Relaxed structures from a DFT study of a Si vacancy near the interface of SiO2 on the polar faces of 4H-SiC (model 4)

They can include metastable forms and reference structures, such as a clean host or a free molecule. Learned potentials proposed many of the starting structures, and made any amorphous part.

A periodic cell (C92H8O62Si117, charge +2), relaxed in r2SCAN:
279
Lattice="11.0972 0 0 -0.4268 11.089 0 -0.2095 -0.4619 25.8273" pbc="T T T"
C 10.207 9.212 0.543
C 8.888 4.119 0.648
C 1.643 0.395 0.695
C 9.739 1.122 0.724
C 6.715 1.916 0.689
C 0.762 3.328 0.715
C 2.18 8.564 0.748
C 7.173 9.963 0.675
C 4.18 10.669 0.724
C 3.77 2.585 0.817
C 5.925 4.716 0.803
C 2.945 5.541 0.779
C -0.04 6.278 0.767
C 8.048 7.029 0.784
C 5.075 7.733 0.809
Si 6.311 0.154 1.236
Si 8.916 10.456 1.243
Si 3.349 0.85 1.332
Si 0.355 1.606 1.333
Si 8.452 2.372 1.294
Si 2.477 3.824 1.343
Si 10.595 4.566 1.339
Si 4.649 6.005 1.345
Si 1.681 6.796 1.292
Si 9.769 7.519 1.295
Si 0.794 9.748 1.271
Si 7.632 5.302 1.364
Si 6.774 8.237 1.363
Si 5.449 3.058 1.503
Si 3.847 8.97 1.474
C 6.337 0.126 3.207
C 3.356 0.859 3.237
C 0.373 1.591 3.247
C 8.474 2.343 3.221
C 10.611 4.557 3.246
C 1.667 6.806 3.232
C 9.766 7.521 3.212
C 0.787 9.726 3.188
C 8.902 10.46 3.18
C 5.482 3.062 3.343
C 2.494 3.825 3.253
C 7.63 5.291 3.262
C 4.661 6.019 3.255
C 6.778 8.255 3.256
C 3.815 8.985 3.32
Si 1.66 0.348 3.8
Si 9.754 1.095 3.837
Si -0.05 6.296 3.843
Si 2.082 8.529 3.818
Si 10.17 9.235 3.828
Si 7.191 9.981 3.839
Si 4.201 10.724 3.831
Si 6.777 1.831 3.881
Si 3.765 2.591 3.888
Si 0.794 3.324 3.866
Si 8.908 4.059 3.871
Si 5.932 4.8 3.9
Si 2.94 5.556 3.856
Si 8.063 7.021 3.862
Si 5.094 7.738 3.89
C 9.793 1.08 5.745
C -0.022 6.311 5.744
C 10.16 9.239 5.731
C 7.145 9.989 5.748
C 1.824 0.197 5.772
C 6.754 1.801 5.777
C 3.781 2.603 5.771
C 0.813 3.282 5.758
C 8.915 4.048 5.766
C 5.93 4.8 5.78
C 2.927 5.598 5.751
C 8.057 7.019 5.757
C 5.08 7.751 5.772
C 2.129 8.753 5.783
C 3.966 10.657 5.801
C 2.498 10.232 5.915
Si 8.06 0.595 6.402
Si 5.006 1.333 6.401
Si 2.117 2.049 6.382
Si 10.196 2.811 6.395
Si 7.197 3.552 6.409
Si 4.214 4.34 6.388
Si 1.236 5.044 6.373
Si 9.346 5.793 6.385
Si 6.355 6.52 6.406
Si 3.37 7.34 6.379
Si 0.378 8.072 6.372
Si 8.446 8.749 6.381
Si 5.424 9.475 6.394
Si -0.44 10.92 6.369
C -0.015 -0.134 8.269
C 8.064 0.605 8.301
C 5.042 1.322 8.301
C 2.096 2.067 8.271
C 10.191 2.817 8.3
C 7.202 3.557 8.306
C 4.214 4.315 8.269
C 1.23 5.039 8.259
C 9.339 5.79 8.277
C 6.335 6.528 8.292
C 3.355 7.311 8.271
C 0.39 8.045 8.273
C 8.464 8.754 8.278
C 5.453 9.494 8.301
Si 9.765 1.101 8.947
Si 6.785 1.835 8.948
Si 3.791 2.594 8.912
Si 0.79 3.327 8.923
Si 8.919 4.06 8.938
Si 5.919 4.795 8.92
Si 2.929 5.535 8.89
Si -0.047 6.268 8.892
Si 8.043 7.017 8.902
Si 5.065 7.762 8.938
Si 10.172 9.252 8.91
Si 7.202 9.988 8.948
Si 1.642 0.402 8.959
Si 2.081 8.482 8.962
Si 4.229 10.717 9.014
C 2.94 5.524 10.75
C 1.673 0.387 10.791
C 9.754 1.09 10.846
C 6.778 1.842 10.838
C 3.793 2.579 10.775
C 0.798 3.339 10.812
C 8.924 4.066 10.838
C 5.911 4.788 10.797
C -0.046 6.276 10.759
C 8.038 7.016 10.765
C 5.056 7.769 10.823
C 2.086 8.512 10.802
C 10.185 9.259 10.781
C 7.204 9.982 10.844
C 4.203 10.705 10.879
Si 9.759 7.513 11.345
Si 0.361 1.618 11.434
Si 2.526 3.794 11.429
Si 7.613 5.29 11.429
Si 4.63 6.028 11.414
Si 1.665 6.742 11.377
Si 6.778 8.251 11.45
Si 0.8 9.756 11.399
Si 6.364 0.126 11.506
Si 3.371 0.895 11.473
Si 8.486 2.348 11.5
Si 5.475 3.065 11.459
Si 10.627 4.585 11.505
Si 3.769 8.971 11.53
Si 8.912 10.448 11.537
C 1.703 6.702 13.21
C 9.756 7.513 13.158
C 0.851 9.807 13.228
C 0.354 1.616 13.28
C 2.638 3.674 13.325
C 7.574 5.276 13.305
C 4.606 6.032 13.277
C 6.784 8.245 13.333
C 6.351 0.124 13.393
C 3.405 1.037 13.375
C 8.467 2.359 13.415
C 5.318 3.016 13.37
C 10.656 4.609 13.503
C 3.742 8.978 13.483
C 8.921 10.418 13.555
C 3.783 2.586 13.798
Si 8.104 7.013 13.843
Si 1.669 0.428 13.899
Si 5.82 4.777 13.915
Si 2.941 5.466 13.898
Si 9.781 1.113 14.022
Si 6.736 1.865 14.03
Si 0.866 3.291 13.982
Si 8.867 4.114 14.035
Si 0.005 6.48 13.955
Si 5.098 7.705 13.959
Si 1.905 8.427 13.961
Si 10.35 9.105 13.966
Si 4.194 10.762 14.005
Si 7.137 9.938 14.086
H 3.767 2.606 14.891
C 0.383 8.011 15.173
O 8.437 6.97 15.448
O 1.492 0.454 15.538
O 5.648 4.891 15.537
O 2.81 5.44 15.521
O 10.056 1.223 15.648
O 6.928 1.92 15.649
O 0.887 3.026 15.619
O 5.376 7.49 15.564
O 4.25 10.687 15.639
O 8.602 4.343 15.652
O 6.754 9.857 15.702
Si 0.467 1.55 16.206
H 0.381 8.061 16.255
Si 8.454 5.734 16.512
Si 5.603 6.193 16.534
Si 5.446 10.213 16.645
Si 2.883 5.492 17.14
Si 6.719 1.855 17.256
O 7.04 6.006 17.31
O 9.785 5.726 17.405
O 1.432 6.103 17.539
O 4.294 6.26 17.488
O 6.266 0.355 17.596
O 5.498 2.855 17.573
O 0.569 1.47 17.787
O 4.856 9.186 17.767
O 3.176 4.099 17.904
O 8.015 2.057 18.216
Si -0.033 6.207 18.253
O -0.37 7.763 18.573
Si 4.452 3.423 18.663
O 10.488 10.386 19.143
Si 0.232 0.877 19.252
Si 4.565 9.606 19.325
O 3.923 -0.276 19.465
O 3.74 2.277 19.502
O 0.035 5.233 19.564
Si -0.027 8.953 19.617
O 5.383 4.309 19.675
O 1.576 8.998 19.748
O 10.113 1.788 19.827
Si 8.495 1.986 19.784
O 5.947 9.983 20.012
O 1.578 0.93 20.148
Si 3.197 0.958 20.206
O 2.238 6.457 20.242
O 4.018 8.349 20.194
O 7.917 3.39 20.398
Si 2.515 8.014 20.622
O 7.94 0.767 20.713
Si 1.073 5.443 20.77
Si 6.43 3.89 20.855
O 8.255 9.28 20.928
O 10.577 8.481 21.09
Si 7.064 10.349 21.074
O 1.804 4.145 21.419
O 5.805 2.592 21.59
O 8.562 6.746 21.714
O 3.646 1.068 21.773
Si 9.146 8.254 21.783
O 6.524 5.137 21.882
O 0.382 6.165 22.048
O 2.132 8.212 22.205
Si 4.574 2.156 22.515
O 6.564 10.084 22.602
Si 7.477 6.106 22.74
Si 2.455 4.371 22.904
O 3.796 3.508 22.96
Si 1.384 7.018 23.025
O 2.613 5.953 23.308
O 6.635 7.38 23.383
O 9.177 8.553 23.396
Si 6.255 8.952 23.719
O 5.207 1.536 23.889
O 8.227 5.181 23.894
O 4.646 9.037 23.94
O 2.963 -0.338 24.134
O 0.975 1.435 24.104
O 7.668 2.542 24.054
O 10.13 3.282 24.096
O 1.501 3.925 24.112
O -0.029 10.058 24.069
O 0.336 7.466 24.186
Si 10.367 8.672 24.492
Si 8.653 3.741 24.568
Si 1.462 0.008 24.655
Si 0.476 2.856 24.685
Si 6.278 2.273 24.848
Si 3.467 9.63 24.847
O 7.037 9.48 25.051
O 5.749 3.834 25.217
O 2.464 8.328 25.194
H 9.54 0.676 25.45
H 2.762 5.095 25.514
H -0.245 5.798 25.498
H 7.799 6.561 25.519
H 4.815 7.272 25.542
H 3.629 2.153 25.55

A periodic cell (C92H8O62Si117), relaxed in r2SCAN:
279
Lattice="11.0972 0 0 -0.4268 11.089 0 -0.2095 -0.4619 25.8273" pbc="T T T"
C 10.18 9.195 0.557
C 1.626 0.368 0.728
C 9.722 1.101 0.741
C 6.681 1.884 0.71
C 0.741 3.296 0.724
C 8.854 4.092 0.651
C 7.141 9.947 0.706
C 3.748 2.546 0.847
C 5.893 4.695 0.822
C 2.922 5.509 0.782
C -0.079 6.25 0.758
C 8.004 7.015 0.796
C 2.141 8.531 0.79
C 4.139 10.622 0.802
C 5.016 7.733 0.89
Si 6.269 0.121 1.304
Si 8.425 2.342 1.312
Si 10.566 4.535 1.34
Si 1.646 6.756 1.307
Si 9.735 7.498 1.304
Si 0.769 9.725 1.323
Si 8.885 10.44 1.267
Si 3.323 0.817 1.406
Si 0.341 1.573 1.377
Si 2.459 3.793 1.363
Si 7.601 5.283 1.377
Si 4.616 5.987 1.381
Si 6.73 8.224 1.402
Si 5.424 3.035 1.532
Si 3.76 8.944 1.615
C 8.451 2.317 3.226
C 10.577 4.508 3.228
C 1.62 6.731 3.211
C 9.738 7.505 3.213
C 0.743 9.716 3.219
C 8.865 10.45 3.186
C 6.284 0.096 3.259
C 3.338 0.833 3.29
C 0.373 1.554 3.281
C 2.48 3.791 3.263
C 7.609 5.277 3.267
C 4.634 6.002 3.282
C 6.735 8.247 3.285
C 5.467 3.046 3.364
C 3.68 8.944 3.48
Si -0.089 6.238 3.826
Si 10.137 9.237 3.837
Si 1.672 0.305 3.925
Si 9.745 1.079 3.856
Si 6.759 1.81 3.906
Si 3.752 2.562 3.922
Si 0.777 3.294 3.876
Si 8.884 4.034 3.876
Si 5.913 4.788 3.918
Si 2.911 5.524 3.862
Si 8.037 7.013 3.873
Si 5.041 7.733 3.942
Si 7.163 9.974 3.87
Si 1.871 8.41 4.013
Si 4.144 10.696 3.987
C 2.927 5.556 5.747
C -0.064 6.234 5.709
C 10.163 9.251 5.718
C 9.804 1.08 5.754
C 6.796 1.832 5.789
C 3.794 2.593 5.792
C 0.809 3.289 5.756
C 8.913 4.043 5.763
C 5.936 4.808 5.791
C 8.062 7.019 5.759
C 5.09 7.767 5.806
C 7.168 9.994 5.764
C 1.839 0.221 5.858
C 4.06 10.742 5.905
Si 0.422 8.004 6.153
Si 8.082 0.606 6.413
Si 5.08 1.376 6.442
Si 2.11 2.075 6.411
Si 10.201 2.814 6.397
Si 7.218 3.565 6.415
Si 4.225 4.324 6.396
Si 1.229 5.032 6.364
Si 9.341 5.779 6.377
Si 6.364 6.531 6.421
Si 3.416 7.26 6.422
Si 8.469 8.752 6.383
Si 5.457 9.511 6.44
Si -0.409 10.93 6.399
C 2.661 10.562 6.56
C 0.439 8.044 8.142
C 2.576 10.334 8.101
C 1.249 5.061 8.244
C -0.027 -0.098 8.277
C 8.082 0.626 8.308
C 5.111 1.39 8.321
C 2.1 2.136 8.283
C 10.208 2.837 8.299
C 7.236 3.587 8.31
C 4.24 4.328 8.271
C 9.36 5.803 8.265
C 6.365 6.541 8.298
C 3.399 7.29 8.279
C 8.503 8.762 8.272
C 5.526 9.508 8.324
Si -0.013 6.311 8.827
Si 2.122 8.565 8.792
Si 10.229 9.261 8.845
Si 1.692 0.413 8.867
Si 9.783 1.111 8.935
Si 6.814 1.869 8.948
Si 3.813 2.61 8.906
Si 0.815 3.357 8.91
Si 8.948 4.083 8.93
Si 5.942 4.813 8.915
Si 2.955 5.55 8.874
Si 8.073 7.033 8.889
Si 5.097 7.785 8.93
Si 7.24 9.995 8.938
Si 4.25 10.754 8.924
C 1.698 0.414 10.74
C 2.964 5.542 10.736
C -0.018 6.31 10.715
C 2.114 8.548 10.702
C 10.223 9.27 10.738
C 9.779 1.113 10.84
C 6.811 1.868 10.842
C 3.818 2.605 10.773
C 0.82 3.367 10.804
C 8.952 4.09 10.835
C 5.936 4.808 10.795
C 8.065 7.035 10.756
C 5.085 7.788 10.816
C 7.239 10.001 10.838
C 4.237 10.733 10.831
Si 1.696 6.794 11.314
Si 9.793 7.537 11.311
Si 0.841 9.781 11.332
Si 3.394 0.906 11.428
Si 0.399 1.63 11.4
Si 5.499 3.083 11.447
Si 2.548 3.817 11.412
Si 7.64 5.311 11.414
Si 4.651 6.05 11.392
Si 6.805 8.274 11.431
Si 6.382 0.143 11.477
Si 8.517 2.369 11.489
Si 10.659 4.618 11.473
Si 3.785 9.005 11.458
Si 8.95 10.463 11.499
C 9.782 7.533 13.13
C 1.728 6.732 13.162
C 0.878 9.827 13.179
C 3.429 1.054 13.348
C 0.382 1.635 13.259
C 2.66 3.696 13.314
C 7.598 5.298 13.296
C 4.629 6.052 13.262
C 6.808 8.265 13.321
C 6.376 0.144 13.379
C 8.494 2.381 13.412
C 5.342 3.035 13.363
C 3.763 9.001 13.438
C 10.684 4.636 13.489
C 8.951 10.434 13.535
C 3.805 2.601 13.782
Si 8.132 7.038 13.816
Si 1.695 0.443 13.861
Si 5.842 4.797 13.894
Si 2.957 5.493 13.863
Si 0.038 6.507 13.918
Si 5.114 7.73 13.924
Si 1.933 8.454 13.911
Si 10.383 9.128 13.927
Si 9.809 1.129 13.993
Si 6.76 1.883 14.011
Si 0.89 3.309 13.958
Si 8.895 4.137 14.016
Si 4.214 10.777 13.966
Si 7.164 9.958 14.063
H 3.785 2.615 14.875
C 0.418 8.038 15.137
O 8.463 7.001 15.429
O 1.516 0.464 15.511
O 5.667 4.915 15.523
O 2.82 5.476 15.497
O 5.379 7.522 15.543
O 10.075 1.232 15.627
O 6.942 1.939 15.643
O 0.907 3.039 15.604
O 8.628 4.369 15.641
O 4.261 10.68 15.61
O 6.777 9.876 15.69
Si 0.488 1.556 16.173
H 0.421 8.09 16.219
Si 8.473 5.765 16.484
Si 5.619 6.223 16.503
Si 5.456 10.216 16.613
Si 2.902 5.52 17.109
Si 6.716 1.859 17.24
O 7.058 6.042 17.287
O 9.796 5.758 17.397
O 1.453 6.131 17.53
O 4.314 6.279 17.47
O 6.251 0.363 17.575
O 5.499 2.864 17.569
O 0.57 1.467 17.762
O 4.867 9.198 17.757
O 3.186 4.127 17.887
O 7.996 2.045 18.23
Si -0.015 6.228 18.234
Si 4.452 3.441 18.65
O -0.354 7.78 18.58
O 10.479 10.396 19.144
Si 0.225 0.888 19.227
Si 4.559 9.631 19.305
O 3.908 -0.254 19.431
O 3.729 2.3 19.49
O 0.055 5.248 19.543
Si -0.036 8.967 19.631
O 5.383 4.315 19.674
O 10.103 1.791 19.811
Si 8.481 1.974 19.794
O 1.564 9.025 19.783
O 5.926 10.027 20.015
O 1.569 0.949 20.128
Si 3.189 0.975 20.188
O 2.25 6.478 20.238
O 4.01 8.381 20.188
O 7.901 3.376 20.413
Si 2.516 8.032 20.636
O 7.949 0.758 20.744
Si 1.083 5.461 20.757
Si 6.415 3.889 20.865
O 8.213 9.259 20.942
O 10.549 8.501 21.097
Si 7.038 10.345 21.099
O 1.799 4.157 21.406
O 5.772 2.602 21.599
O 8.563 6.741 21.746
O 3.634 1.066 21.756
Si 9.127 8.258 21.807
O 6.517 5.142 21.881
O 0.381 6.183 22.026
O 2.135 8.209 22.219
Si 4.547 2.149 22.529
O 6.519 10.06 22.616
Si 7.472 6.094 22.764
Si 2.415 4.361 22.913
O 3.75 3.488 22.975
Si 1.37 7.02 23.036
O 2.588 5.942 23.314
O 6.624 7.368 23.399
O 9.161 8.575 23.411
Si 6.225 8.936 23.754
O 5.179 1.519 23.892
O 8.216 5.146 23.895
O 4.619 9.005 23.991
O 1.006 1.418 24.12
O 7.622 2.518 24.062
O 10.092 3.206 24.108
O 1.425 3.924 24.088
O -0.031 10.052 24.088
O 2.968 -0.372 24.182
O 0.304 7.461 24.175
Si 10.35 8.675 24.521
Si 8.625 3.699 24.586
Si 1.467 -0.013 24.701
Si 0.452 2.82 24.703
Si 6.242 2.245 24.878
Si 3.446 9.588 24.926
O 7.004 9.474 25.075
O 5.711 3.807 25.233
O 2.427 8.298 25.236
H 9.54 0.659 25.469
H 2.764 5.055 25.52
H -0.29 5.771 25.49
H 7.744 6.559 25.533
H 3.606 2.086 25.581
H 4.708 7.317 25.629

A periodic cell (C92H8O62Si117), relaxed in r2SCAN:
279
Lattice="11.0972 0 0 -0.4268 11.089 0 -0.2095 -0.4619 25.8273" pbc="T T T"
C 10.173 9.212 0.553
C 1.596 0.391 0.733
C 9.693 1.126 0.72
C 6.666 1.909 0.709
C 0.729 3.334 0.72
C 8.851 4.122 0.654
C 7.133 9.967 0.702
C 5.88 4.705 0.826
C 2.909 5.535 0.808
C -0.063 6.284 0.781
C 8.009 7.028 0.79
C 5.035 7.736 0.841
C 2.151 8.564 0.78
C 4.125 10.672 0.794
C 3.72 2.546 0.891
Si 6.261 0.149 1.297
Si 0.305 1.613 1.348
Si 8.406 2.374 1.304
Si 1.655 6.803 1.346
Si 9.735 7.516 1.306
Si 0.764 9.739 1.316
Si 8.881 10.46 1.261
Si 2.444 3.815 1.379
Si 10.564 4.574 1.353
Si 7.591 5.301 1.379
Si 4.614 6.004 1.377
Si 6.738 8.237 1.388
Si 3.269 0.819 1.468
Si 5.403 3.046 1.541
Si 3.808 8.97 1.54
C 0.296 1.627 3.226
C 8.415 2.359 3.213
C 10.581 4.572 3.249
C 9.732 7.511 3.21
C 0.751 9.698 3.209
C 8.877 10.465 3.184
C 6.28 0.122 3.254
C 2.462 3.818 3.278
C 7.594 5.291 3.267
C 4.637 6.015 3.277
C 1.655 6.823 3.275
C 6.755 8.256 3.271
C 3.227 0.812 3.399
C 5.43 3.047 3.373
C 3.793 8.982 3.371
Si 9.694 1.125 3.826
Si 10.149 9.217 3.836
Si 6.735 1.828 3.907
Si 3.711 2.558 3.944
Si 0.755 3.331 3.871
Si 8.879 4.067 3.875
Si 5.9 4.789 3.92
Si 2.918 5.549 3.883
Si -0.065 6.307 3.86
Si 8.04 7.019 3.874
Si 5.074 7.738 3.925
Si 2.074 8.557 3.941
Si 7.17 9.985 3.857
Si 1.424 0.32 3.982
Si 4.143 10.704 3.985
C 9.731 1.134 5.716
C 10.188 9.233 5.718
C 6.754 1.81 5.792
C 3.781 2.573 5.809
C 0.784 3.324 5.754
C 8.908 4.069 5.763
C 5.932 4.794 5.793
C 2.942 5.56 5.765
C -0.018 6.327 5.752
C 8.066 7.022 5.762
C 5.096 7.745 5.795
C 7.203 9.984 5.751
C 2.164 8.721 5.869
C 4.092 10.619 5.907
Si 0.012 -0.078 6.15
Si 8.063 0.604 6.403
Si 5.04 1.309 6.449
Si 2.095 2.143 6.44
Si 10.182 2.833 6.386
Si 7.205 3.553 6.415
Si 4.224 4.31 6.409
Si 1.238 5.062 6.381
Si 9.357 5.803 6.385
Si 6.369 6.513 6.414
Si 3.39 7.292 6.413
Si 0.419 8.08 6.403
Si 8.492 8.753 6.381
Si 5.518 9.462 6.434
C 2.823 10.009 6.568
C 0.026 -0.107 8.147
C 2.623 10.17 8.103
C 8.095 0.603 8.296
C 5.108 1.339 8.327
C 2.121 2.108 8.293
C 10.215 2.825 8.287
C 7.237 3.558 8.309
C 4.25 4.297 8.281
C 1.253 5.042 8.262
C 9.361 5.782 8.275
C 6.372 6.517 8.297
C 3.401 7.246 8.286
C 0.404 8.008 8.281
C 8.517 8.749 8.271
C 5.556 9.469 8.319
Si 1.724 0.349 8.798
Si 10.232 9.269 8.847
Si 9.816 1.087 8.883
Si 6.82 1.835 8.943
Si 3.833 2.58 8.914
Si 0.82 3.332 8.914
Si 8.948 4.059 8.928
Si 5.951 4.788 8.917
Si 2.967 5.518 8.886
Si -0.026 6.271 8.882
Si 8.08 7.018 8.89
Si 5.1 7.753 8.931
Si 2.132 8.488 8.871
Si 7.256 9.973 8.938
Si 4.269 10.691 8.927
C 1.718 0.368 10.699
C 2.974 5.509 10.75
C 10.227 9.266 10.74
C 9.798 1.081 10.808
C 6.821 1.838 10.836
C 3.831 2.572 10.776
C 0.829 3.336 10.805
C 8.959 4.062 10.832
C 5.947 4.781 10.798
C -0.015 6.269 10.753
C 8.074 7.013 10.758
C 5.095 7.757 10.821
C 2.125 8.5 10.751
C 7.249 9.976 10.838
C 4.248 10.695 10.834
Si 1.704 6.75 11.344
Si 9.8 7.519 11.313
Si 0.851 9.753 11.335
Si 3.404 0.87 11.416
Si 0.416 1.591 11.378
Si 5.512 3.054 11.447
Si 2.56 3.784 11.414
Si 7.65 5.285 11.415
Si 4.662 6.02 11.401
Si 6.814 8.249 11.432
Si 6.391 0.114 11.476
Si 8.531 2.337 11.473
Si 10.664 4.58 11.488
Si 3.799 8.971 11.478
Si 8.957 10.445 11.498
C 9.791 7.514 13.133
C 0.394 1.603 13.244
C 1.738 6.699 13.187
C 0.888 9.8 13.181
C 3.437 1.023 13.34
C 2.671 3.666 13.315
C 7.61 5.272 13.297
C 4.64 6.025 13.27
C 6.818 8.24 13.323
C 6.385 0.118 13.377
C 8.506 2.352 13.401
C 5.354 3.008 13.362
C 10.692 4.605 13.495
C 3.776 8.973 13.454
C 8.959 10.413 13.533
C 3.814 2.57 13.779
Si 8.142 7.014 13.816
Si 1.706 0.415 13.859
Si 5.854 4.77 13.897
Si 2.969 5.461 13.873
Si 0.043 6.481 13.928
Si 5.127 7.703 13.933
Si 1.942 8.427 13.922
Si 10.39 9.107 13.928
Si 9.821 1.104 13.986
Si 6.771 1.857 14.006
Si 0.9 3.278 13.952
Si 8.905 4.108 14.016
Si 4.224 10.753 13.969
Si 7.173 9.935 14.062
H 3.795 2.579 14.872
C 0.421 8.02 15.144
O 8.472 6.974 15.429
O 1.526 0.439 15.508
O 5.682 4.887 15.527
O 2.835 5.442 15.505
O 10.087 1.211 15.62
O 6.953 1.924 15.638
O 0.921 3.011 15.597
O 8.64 4.341 15.642
O 5.398 7.494 15.55
O 4.274 10.676 15.614
O 6.786 9.855 15.69
Si 0.499 1.532 16.169
H 0.419 8.079 16.225
Si 8.486 5.738 16.484
Si 5.634 6.194 16.508
Si 5.469 10.206 16.615
Si 2.911 5.503 17.116
Si 6.725 1.851 17.235
O 7.072 6.012 17.291
O 9.811 5.74 17.393
O 1.464 6.123 17.532
O 4.328 6.256 17.474
O 6.279 0.35 17.575
O 5.497 2.843 17.563
O 0.581 1.453 17.758
O 4.873 9.193 17.759
O 3.187 4.111 17.896
O 8.002 2.059 18.225
Si -0.006 6.223 18.233
Si 4.46 3.429 18.649
O -0.348 7.776 18.57
O 10.479 10.393 19.143
Si 0.23 0.884 19.226
Si 4.564 9.631 19.306
O 3.911 -0.256 19.43
O 3.738 2.295 19.5
O 0.057 5.253 19.548
Si -0.034 8.963 19.623
O 5.395 4.309 19.663
O 10.111 1.796 19.803
Si 8.49 1.986 19.787
O 1.566 9.025 19.776
O 5.928 10.031 20.017
O 1.573 0.946 20.13
Si 3.192 0.97 20.191
O 2.251 6.482 20.241
O 4.014 8.382 20.19
O 7.911 3.385 20.413
Si 2.517 8.037 20.635
O 7.954 0.769 20.734
Si 1.083 5.468 20.763
Si 6.422 3.893 20.863
O 8.22 9.274 20.939
O 10.549 8.493 21.087
Si 7.045 10.358 21.094
O 1.801 4.165 21.409
O 5.78 2.606 21.599
O 8.549 6.753 21.738
O 3.64 1.066 21.758
Si 9.127 8.264 21.801
O 6.509 5.152 21.875
O 0.384 6.191 22.034
O 2.135 8.222 22.216
Si 4.551 2.156 22.525
O 6.529 10.086 22.613
Si 7.455 6.114 22.757
Si 2.424 4.375 22.912
O 3.757 3.5 22.965
Si 1.375 7.034 23.038
O 2.597 5.957 23.312
O 6.606 7.393 23.386
O 9.163 8.576 23.406
Si 6.22 8.964 23.749
O 5.176 1.532 23.892
O 8.196 5.174 23.896
O 4.616 9.062 23.986
O 0.97 1.442 24.128
O 7.617 2.546 24.071
O 10.087 3.257 24.102
O 1.437 3.941 24.09
O -0.044 10.07 24.089
O 2.942 -0.331 24.172
O 0.309 7.478 24.177
Si 10.347 8.688 24.519
Si 8.617 3.733 24.589
Si 1.443 0.015 24.704
Si 0.442 2.858 24.702
Si 6.231 2.267 24.88
Si 3.435 9.643 24.913
O 7.007 9.488 25.072
O 5.691 3.823 25.236
O 2.434 8.332 25.221
H 9.486 0.675 25.447
H 2.718 5.095 25.544
H -0.242 5.806 25.514
H 7.753 6.565 25.527
H 3.572 2.032 25.625
H 4.759 7.284 25.576
